Calculated properties

At the PBEsol+DMFT level, Ni-site Cu (site 2 of 4) in Co₃PdNi₄ (space group R3m) (25% Cu doping) shows a largest lasting moment of a d shell in the paramagnet of 1.260 μB and a largest instantaneous moment of a d shell of 1.761 μB.
At the PBEsol+DMFT level, ordered Hf₀.₅Ti₀.₅Ag(110) (space group P4mm) (thickness t = 4.7 Å) shows a largest lasting moment of a d shell in the paramagnet of 0.647 μB, a largest instantaneous moment of a d shell of 1.767 μB and a mass enhancement of the quasiparticles of 1.453.
According to PBEsol+DMFT, a neutral missing Zr atom (site 2 of 2) in Hf₃Zr₄VN₈ (space group R-3m) (32 atoms/cell) has a largest lasting moment of a d shell in the paramagnet of 2.241 μB and a largest instantaneous moment of a d shell of 2.604 μB.
At the PBEsol+DMFT level, Co3Pd2 (space group P3m1) shows a largest lasting moment of a d shell in the paramagnet of 1.565 μB and a largest instantaneous moment of a d shell of 1.876 μB.
At the PBEsol+DMFT level, Ta₂Mo (space group I4/mmm) shows a largest lasting moment of a d shell in the paramagnet of 0.081 μB, a largest instantaneous moment of a d shell of 1.708 μB and a mass enhancement of the quasiparticles of 1.044.
At the PBEsol+DMFT level, CrMoAs₂ (space group Pmc2₁) shows a largest lasting moment of a d shell in the paramagnet of 0.847 μB, a largest instantaneous moment of a d shell of 2.163 μB and a mass enhancement of the quasiparticles of 1.573.
At the PBEsol+DMFT level, CoPdZn₂(110) (space group P4/mmm) (thickness t = 8.2 Å) shows a largest lasting moment of a d shell in the paramagnet of 1.113 μB, a largest instantaneous moment of a d shell of 1.579 μB and a mass enhancement of the quasiparticles of 3.084.
According to PBEsol+DMFT, PdSi₇O₁₆ (space group P1) (middle impurity pair) has a largest lasting moment of a d shell in the paramagnet of 1.003 μB and a largest instantaneous moment of a d shell of 1.435 μB.
At the PBEsol+DMFT level, a neutral Ni vacancy (site 2 of 3) in La4Ni3Sb8 (space group P-4m2) (30-atom cell) shows a largest lasting moment of a d shell in the paramagnet of 0.093 μB and a largest instantaneous moment of a d shell of 0.970 μB.
According to PBEsol+DMFT, a neutral B-on-Fe antisite defect (next to 4 B, 1 Co, 3 Fe and 7 Ni) in Fe₄CoNi₃B₄ (space group Amm2) (36 atoms/cell) has a largest lasting moment of a d shell in the paramagnet of 1.192 μB and a largest instantaneous moment of a d shell of 2.069 μB.
According to PBEsol+DMFT, the (001) surface of TiSnS4 (space group P21/c) (6.1 Å film) has a largest lasting moment of a d shell in the paramagnet of 0.019 μB and a largest instantaneous moment of a d shell of 1.467 μB.
At the PBEsol+DMFT level, Mn-site Re in BaMnRhP₂ (space group I-4m2) (1/5 substitution) shows a largest lasting moment of a d shell in the paramagnet of 0.671 μB and a largest instantaneous moment of a d shell of 2.088 μB.
At the PBEsol+DMFT level, MnAl (space group Pm-3m) shows a largest lasting moment of a d shell in the paramagnet of 1.958 μB and a largest instantaneous moment of a d shell of 2.566 μB.
According to PBEsol+DMFT, Bi-site Y in rhombohedral bismuth ferrite (1/8 substitution) has a largest lasting moment of a d shell in the paramagnet of 4.685 μB and a largest instantaneous moment of a d shell of 4.714 μB.
According to PBEsol+DMFT, Mn₆B₂Si (space group Immm) has a largest lasting moment of a d shell in the paramagnet of 0.663 μB and a largest instantaneous moment of a d shell of 2.054 μB.
According to PBEsol+DMFT, an atomically thin sheet of MnIrCl₆ (space group C2) (2-layer stack) has a largest lasting moment of a d shell in the paramagnet of 4.601 μB and a largest instantaneous moment of a d shell of 4.649 μB.
According to PBEsol+DMFT, a neutral missing Zn atom (next to 12 Ni and 4 Zn) in ZrNi₈Zn₃ (space group P3m1) (36 atoms/cell) has a largest lasting moment of a d shell in the paramagnet of 0.198 μB and a largest instantaneous moment of a d shell of 1.004 μB.
According to PBEsol+DMFT, the (100) surface of GdNiO3 (space group Pnma) (10.9 Å film) has a largest lasting moment of a d shell in the paramagnet of 0.804 μB, a largest instantaneous moment of a d shell of 1.382 μB and a mass enhancement of the quasiparticles of 4.967.
At the PBEsol+DMFT level, YVGe(001) (space group P4/nmm) (thickness t = 7.6 Å) shows a largest lasting moment of a d shell in the paramagnet of 0.328 μB, a largest instantaneous moment of a d shell of 1.901 μB and a mass enhancement of the quasiparticles of 1.193.
At the PBEsol+DMFT level, Pd₃Ni(0001) (space group P6₃/mmc) (thickness t = 4.4 Å) shows a largest lasting moment of a d shell in the paramagnet of 0.926 μB and a largest instantaneous moment of a d shell of 1.040 μB.
According to PBEsol+DMFT, RbH₄VO₂F₄ (space group C2/c) has a largest lasting moment of a d shell in the paramagnet of 1.971 μB and a largest instantaneous moment of a d shell of 2.104 μB.
At the PBEsol+DMFT level, a neutral Ti vacancy in TiMn2Al (space group Fm-3m) (32-atom cell) shows a largest lasting moment of a d shell in the paramagnet of 2.437 μB and a largest instantaneous moment of a d shell of 2.929 μB.
According to PBEsol+DMFT, Cr₂As(001) (space group P4/nmm) (thickness t = 12.4 Å) has a largest lasting moment of a d shell in the paramagnet of 2.066 μB and a largest instantaneous moment of a d shell of 2.740 μB.
At the PBEsol+DMFT level, HfMn₄P₂(100) (space group P4₂/mnm) (thickness t = 10.1 Å) shows a largest lasting moment of a d shell in the paramagnet of 3.369 μB and a largest instantaneous moment of a d shell of 3.564 μB.
At the PBEsol+DMFT level, AuNiBi (space group F-43m) shows a largest lasting moment of a d shell in the paramagnet of 0.090 μB and a largest instantaneous moment of a d shell of 0.955 μB.
At the PBEsol+DMFT level, Mn substituting for Fe (site 2 of 3) in Li4NbFe3O12 (space group P2) (1 in 6) (remark: not the ground state) shows a largest lasting moment of a d shell in the paramagnet of 2.840 μB and a largest instantaneous moment of a d shell of 3.106 μB.
According to PBEsol+DMFT, Co₂₀Al₃B₆ (space group Fm-3m) has a largest lasting moment of a d shell in the paramagnet of 0.567 μB and a largest instantaneous moment of a d shell of 1.525 μB.
According to PBEsol+DMFT, Al-site In in γ′-trinickel aluminide (space group Pm-3m) (25% In doping) has a largest lasting moment of a d shell in the paramagnet of 0.157 μB and a largest instantaneous moment of a d shell of 0.999 μB.
According to PBEsol+DMFT, Hf₂ZrCrN₄ (space group Pmmm) has a largest lasting moment of a d shell in the paramagnet of 2.751 μB and a largest instantaneous moment of a d shell of 3.048 μB.
According to PBEsol+DMFT, CoNi₂(010) (space group C2/c) (thickness t = 11.0 Å) has a largest lasting moment of a d shell in the paramagnet of 1.738 μB and a largest instantaneous moment of a d shell of 1.903 μB.
According to PBEsol+DMFT, TiPdAu₂(100) (space group Pmmn) (thickness t = 9.4 Å) has a largest lasting moment of a d shell in the paramagnet of 0.546 μB, a largest instantaneous moment of a d shell of 1.712 μB and a mass enhancement of the quasiparticles of 1.349.
According to PBEsol+DMFT, VAlO₃ (space group P2₁/m) (remark: not the ground state) has a largest lasting moment of a d shell in the paramagnet of 1.952 μB and a largest instantaneous moment of a d shell of 2.136 μB.